Calculated properties

## Li$_3$TiPt$_4$ (I4/mmm, no. 139)
DFT-r2SCAN results
reflectance (λ = 450 nm): 59 %
reflectance (λ = 550 nm): 61 %
reflectance (λ = 633 nm): 69 %
reflectance (λ = 650 nm): 70 %

## YSc$_2$Al$_6$ (P6/mmm, no. 191)
DFT-r2SCAN results
reflectance (λ = 450 nm): 53 %
reflectance (λ = 550 nm): 49 %
reflectance (λ = 633 nm): 53 %
reflectance (λ = 650 nm): 53 %

## Ba$_3$LaO$_4$ (C2/m, no. 12)
DFT-r2SCAN results
reflectance (λ = 450 nm): 6 %
reflectance (λ = 550 nm): 2 %
reflectance (λ = 633 nm): 1 %
reflectance (λ = 650 nm): 3 %

## fcc ScH$_2$
DFT-r2SCAN results
reflectance (λ = 450 nm): 37 %
reflectance (λ = 550 nm): 36 %
reflectance (λ = 633 nm): 33 %
reflectance (λ = 650 nm): 32 %